First-principles data

* hydroxylated α-cristobalite SiO<sub>2</sub>(101) (single silanols, 4.9 OH/nm²), band of the O-H stretch of hydrogen-bonded OH bonded to Hf and Si (one mode per cell) at the reacting site before the step O-HfCl3* + N2H4 → O-HfCl2(NHNH2)* + HCl (earlier: HfCl4 binds at O-H and loses Cl as HCl), lateral cell size 1.6 nm²: r²SCAN+rVV10 bond length averaged over the stretching bonds 0.978 angstrom, bond-projected interatomic force constant in Cartesian coordinates 42.9 eV/Å², hydrogen-bonding distance r(H···O) 2.15 angstrom
* bare Si(100), with buckled dimers (p(2×2)), band of the C-H stretch of CH2 bonded to C and N (the higher in wavenumber of 2 such; 2 modes per cell) at the reacting site after the step Hf(NEtMe)4 → Hf(NEtMe)3* + NEtMe*, 1.2 nm² cell: DFT (PBEsol) (remark: the product may have lower forms) bond length averaged over the stretching bonds 1.108 angstrom
* amorphous Si3N4 with 4.3 F and 4.3 NH per nm², band of the Si-F stretch of F bonded to Si (mixed with the Si-N stretch of NH bonded to two Si; motion of the slab's own bonds; the higher in wavenumber of 2 such; 2 modes per cell), lateral cell size 1.2 nm²: rev-vdW-DF2 (remark: one small patch, and a learned potential made the glass) bond length averaged over the stretching bonds 1.602 angstrom